Computed values

At the GGA-PBEsol level, Mg2Ru2Sn [P4/mbm] (remark: without LO-TO splitting) shows a maximum zone-center phonon frequency (no LO-TO splitting) of 271 cm^-1.
According to EAM (force field), AgCu3Al2 [P3m1] (remark: without LO-TO splitting) has a maximum zone-center phonon frequency (no LO-TO splitting) of 277 cm^-1.